the conversion of adsorbed CH2CH(CH2)O and adsorbed oxygen into adsorbed CH2CH(CH)O and adsorbed OH on Rh(100) was studied in harmonic transition-state theory on RPBE//rev-vdW-DF2, where its common logarithm of the rate constant of the forward reaction in s⁻¹ per site, at 200 °C and unit coverages equals 2.2, its common logarithm of the rate constant of the forward reaction in s⁻¹ per site, at 300 °C and unit coverages equals 4.0, its common logarithm of the rate constant of the forward reaction in s⁻¹ per site, at 400 °C and unit coverages equals 5.2 and its base-10 logarithm of the per-site reverse rate constant in s⁻¹ at 300 °C and unit coverages equals 4.5. Within harmonic transition-state theory on RPBE//rev-vdW-DF2, the reaction Ru(CH2CHCH2)2(cod)* → Ru(CH2CHCH2)2* + cod* on Ru(0001) precovered with 7.5 O per nm² (1.59 nm² cell, cod: 1,5-cyclooctadiene) (remark: may be too fast, as any rise to the separated fragments isn't counted; the reactant is unbound in this method, so this means little) is found to have a 200 °C forward rate constant, log10(k/s⁻¹) of -6.8, a 300 °C forward rate constant, log10(k/s⁻¹) of -3.3 and a 400 °C forward rate constant, log10(k/s⁻¹) of -0.8. Within harmonic transition-state theory on optB88-vdW//rev-vdW-DF2, the reaction Ir(C2H4)2(Cp)* → Ir(cyclo[CCHCHCHCH])(C2H4)2* + H* on Ir(111) precovered with 5.6 NH per nm² (slab cell with a surface area of 1.61 nm²) (remark: the same calculation in rev-vdW-DF2 missed its lab check on clean surfaces' barriers; the layer rearranges into a lower form than its reference; counts from the reactant's rearranged layer; the search may have missed a lower arrangement of the layer; may be too fast, as any rise to the separated fragments isn't counted) is found to have a 200 °C forward rate constant, log10(k/s⁻¹) of 5.7, a 300 °C forward rate constant, log10(k/s⁻¹) of 6.9 and a 400 °C forward rate constant, log10(k/s⁻¹) of 7.7. the reaction MoCp(CO)(NO)* → MoCp(CO)* + NO* on Mo(321) was studied in harmonic transition-state theory on r2SCAN+rVV10//rev-vdW-DF2 (remark: the same calculation in rev-vdW-DF2 missed its lab check on barriers), where its 200 °C forward rate constant, log10(k/s⁻¹) equals 8.2, its 300 °C forward rate constant, log10(k/s⁻¹) equals 9.0, its 400 °C forward rate constant, log10(k/s⁻¹) equals 9.6 and its base-10 logarithm of the per-site reverse rate constant in s⁻¹ at 300 °C and unit coverages equals 5.6.